GeHf2 in I4/mcm, #140, geometry optimized at the r²SCAN level by r2SCAN + Boltzmann transport with a constant mean free path (remark: this method missed its lab check; so anisotropic that a polycrystal's value can lie far from the mean) -> Hall carrier concentration nH at 295 K (from the magnitude of the mean RH) 1.05 ×10²² cm⁻³, μ_Hall/ℓ (T = 295 K, MFP ℓ in nm) 3.14 cm2/V·s
bare Cu(111) surface, reaction Hf(NEtMe)4 → C12H31HfN4* + H* (by C-H scission; Hf(NEtMe)4 = tetrakis(ethylmethylamido)hafnium), supercell area of 1.48 nm² by r2SCAN+rVV10 (remark: not checked against measurements) -> reaction energy with the products still adsorbed, referenced to the separated reactants -1.64 eV
gas-phase electron-impact ion-pair formation SnH2F + e⁻ → SnH2⁺ (weakly bound complex) + F⁻ + e⁻ by r2SCAN-D4//ωB97X-D3(BJ) (remark: not checked against measurements) -> thermodynamic threshold (T = 0 K) 8.59 eV
fluorine incorporated in place of oxygen in an amorphous In-Ga-O network (In-to-Ga ratio of 1 to 1), O site originally coordinated by two Ga at 1.84 and 1.84 Å and one In at 2.18 Å by DD-PBE0 (remark: a learned potential made the glass; not checked against measurements; one site in one model) -> ΔE_rxn of O vacancy filling (½F2 reference, charge 0 → +1, EF = EC, negative when favored) -3.97 eV, ΔE_rxn of O vacancy filling (½F2 reference, charge +2 → +1, EF = EC, negative when favored) -4.41 eV
Ge-doped tetragonal HfO2 (P42/nmc) with 25% of the cation sites substituted, σ = 0, single SQS configuration, Hf24Ge8O64 by LDA (remark: not checked against measurements; the tetragonal cell is distorted, and is tetragonal only on average; the cell is held, and may deform if free) -> average high-frequency dielectric constant ε∞ 5.01
methylated amorphous SiO2 (a model of SiOCH), with 2.8 Si-CH3 and 1.4 OH per nm², carrying the product of Ru(chd)(CO)3 → Ru(chd)(CO)2* + CO, H2 adsorbed, supercell area of 1.45 nm² by r2SCAN+rVV10 (remark: not checked against measurements; one patch of a glass that a learned potential made; the slab may have a lower form) -> adsorption energy of the intact molecule, negative when bound -0.08 eV
zinc-blende GaAs in F-43m, As on Ga's site, net spin 1 μB at charge +1 and 0 μB at charge 0 by HSE06 (remark: this level is far from its measurements; such energies were too low in their lab check) -> vertical emission energy for radiative electron capture at charge state +1 0.38 eV, vertical optical transition energy for electron ionization at q = 0 0.62 eV, vertical emission energy for radiative hole capture at charge state 0 0.72 eV, vertical valence-band-to-defect transition energy, initial charge +1 0.96 eV
YAl3N4 in Cm, Zr on Al's site, an ordered alloy, on the 2a site with 4 N neighbours at a mean 1.95 Å by HSE06 (remark: this method missed its lab check on levels) -> emission linewidth at 300 K for hole capture by the 0 charge state 0.61 eV
otherwise hydrogen-covered (0001) face of 4H-SiC with bilayer steps, reaction SiH2Cl* + H* → SiH2* + HCl(g) (elimination from an adsorbed fragment; the group's Cl leaves with the other site's H, and its Si atom bonds to that site) at two neighbouring atoms of a step's edge (C-SiH2Cl and C-H), surface supercell of 2.62 nm² by HSE06-D3(BJ)//r2SCAN+rVV10 (remark: not checked against measurements; the reference surface relaxed to a lower form) -> reaction energy ΔEr to the isolated products 3.31 eV, ΔEr to the adsorbed product state, prior to desorption 3.05 eV, energy required to desorb the gaseous product 0.26 eV
the reaction SiCl2N(CH3)2* → SiClN(CH3)2* + Cl* on Si-terminated tetragonal MoSi2(112) by rev-vdW-DF2 (remark: this method missed its lab check) -> activation barrier relative to the adsorbed reactant 0.21 eV
Al3Ni2 in P-3m1, #164, antisite disorder, long-range order parameter S = 0.90, with 1 fully ordered and 0 fully disordered by PBEsol -> g(EF), electronic density of states per atom at the Fermi level 0.31 states/(eV atom), energy per atom relative to the perfect crystal 0.073 eV atom⁻¹
free-standing HfO2 slab (parent phase: tetragonal P42/nmc, orientation: (110), cation layers: 6), NH3 adsorbed on both surfaces at 2 per 26 Å² each, indexed to lattice parameters 3.6, 3.6 and 5.2 Å by one-shot HSE06 on r2SCAN+rVV10 orbitals and geometries (remark: not checked against measurements; the film left that phase as it relaxed, and what it became depends on the search; the phase may yet survive in DFT) -> slab energy in excess of the bulk crystal and free NH3 at 0 K, divided by the total area of both surfaces 0.327 J m-2, relative energy ΔE taking the bulk m-phase (P21/c) and isolated NH3 at 0 K as zero 244.0 meV per cation
amorphous In-Ga-Zn-O (In:Ga:Zn = 3:1:2), O atom (bonded to 3 In and 1 Zn; 3.23 Å from the defect) at an O vacancy holding one H (charge -1; as H on metal; the missing O was bonded to 3 In; nearest metals In at 1.5 Å, In at 2.2 Å, Ga at 2.5 Å, In at 2.7 Å and In at 3.5 Å) by HSE06 on r2SCAN geometries (remark: such values missed their lab check; a learned potential made the glass; it may ionize in a larger cell; metals trap two of the electrons, and in HSE06 such forms are almost never as stable as charge +1; includes a lasting rearrangement of the glass) -> ¹⁷O quadrupolar coupling constant C_Q 2.36 MHz
CH2 on clean α-Al2O3(0001), undissociated, 0.73 molecules/nm² by r2SCAN+rVV10 -> shortest bond from adsorbate C to surface Al 1.92 Å, shortest bond from adsorbate C to surface O 1.55 Å, maximum change in C–H bond length upon adsorption 0.010 Å
amorphous InGaZnO4 of low density (4.75 g/cm³), In atom (bonded to 6 O; to 5 O without the defect; 2.81 Å from the defect) at interstitial H (charge +1; as a hydroxyl; nearest metals Zn at 2.4 Å, Ga at 2.5 Å, Ga at 2.6 Å, In at 2.8 Å and In at 3.0 Å) by r2SCAN (remark: not checked against measurements; a learned potential made the glass; includes a lasting rearrangement of the glass; without the cell's charged background, about 0.2 eV higher per unit of positive charge; with the core hole its sign may differ) -> initial-state In 1s core-level shift (CLS) from the mean In binding energy in the defect-free film 0.72 eV, In 1s binding energy shift in the initial-state approximation, relative to the same atom without the defect 0.46 eV
hydrolytic cleavage of the silicon–carbon bond in Si(OH)2F-CH2SiH3 (a molecular model for SiC or SiCO) by liquid water, associative pathway in pure water, 3 extra explicit H2O by ωB97M-V/SMD//B3LYP-D4 (remark: this method missed its lab check; the change with temperature is unreliable) -> Gibbs free energy of activation ΔG‡ at 80 °C for the greatest climb from the reactants or any previously reached minimum 181.8 kJ/mol, log10 of the reaction rate per bond in 1/s from the Eyring equation for pure water at 80 °C -14.0, Gibbs free energy of activation ΔG‡ at 160 °C for the greatest climb from the reactants or any previously reached minimum 196.3 kJ/mol, log10 of the reaction rate per bond in 1/s from the Eyring equation for pure water at 160 °C -10.7
pre-reactive complex for gas-phase ligand exchange between NbBr5 and AlCl3 to form NbBr4Cl and AlBrCl2, total electron spin 0 by r2SCAN-D4//ωB97X-D3(BJ) (remark: not checked against measurements) -> H(298 K) − ΣH(free reactants, 298 K) -53.8 kJ/mol
gas-phase ion-pair formation e⁻ + Ti(C5Me5)(OMe) → Ti(C5Me5)⁺ + OCH3⁻ + e⁻ by B2GP-PLYP-D3(BJ)//ωB97X-D3(BJ) (remark: not checked against measurements) -> thermodynamic threshold (T = 0 K) 8.77 eV
regular Si-N bond near the interface of Si3N4 on Si(001), 0.5 Å into the Si from interface 1, total charge 0, reaction: Si-N + H2O → Si-OH + H-N by HISS (remark: one path at one site in one model; not checked against measurements) -> backward barrier 0.84 eV
aqueous conversion of [RuF3(OH)3]²⁻ (octahedral, triplet) to [RuF3(OH)3]²⁻ (octahedral, singlet) by PBE0-D3(BJ)/SMD//B3LYP-D4 with no outer waters (remark: not checked against measurements) -> Gibbs energy change under standard-state conditions at 25 °C 73.6 kJ/mol
gaseous ZnMe(O2CH)⁻, doublet, anion of: (formato)(methyl)zinc by ωB97X-D3(BJ) -> zinc–carbon distance (centre to ligand) 2.034 Å, length of the shortest bond between central Zn and ligand O 2.265 Å, longest centre–ligand distance r_max(Zn–O) 2.293 Å, smallest angle subtended at zinc by its carbon and oxygen neighbours 109 degrees, ∠(C–Zn–O)_max 110 degrees, O–Zn–O angle 58 degrees
decomposition of surface-bound WBr3 to surface-bound WBr2 and bromine adatom on W(110) by harmonic transition-state theory on RPBE//rev-vdW-DF2 (remark: no saddle, as the path falls straight to the products; a reactant or product has no intact minimum; further bonds break past the saddle) -> base-10 logarithm of the per-site reverse rate constant in s⁻¹ at 300 °C and unit coverages 0.0
the aqueous equilibrium [SbF(OH)5]⁻ ⇌ [SbOF(OH)4]²⁻ + H⁺ by PBE0-D3(BJ)/SMD//B3LYP-D4 with no outer waters and a literature proton hydration energy (remark: the same calculation in ωB97M-V/SMD missed its lab check; the method's mean absolute error on like measurements is 4.1 log units) -> acid ionization constant (pK_a) at 25 °C 22.6
amorphous In-Ga-Zn-O (In:Ga:Zn = 1:3:2), O atom (neighbours Ga at 1.85 Å (which has 4 O), Ga at 1.86 Å (4 O), In at 2.30 Å (6 O); 2.38 Å from the defect) at an O vacancy (charge 0; the missing O was bonded to 1 In and 3 Ga; nearest metals Ga at 1.4 Å, Ga at 1.5 Å, Ga at 2.4 Å, In at 2.4 Å and Ga at 3.2 Å) by r2SCAN (remark: not checked against measurements; a learned potential made the glass; with the core hole its sign may differ) -> initial-state O 1s core-level shift (CLS) from the mean O binding energy in the defect-free film 0.68 eV, O 1s binding energy shift in the initial-state approximation, relative to the same atom without the defect 0.45 eV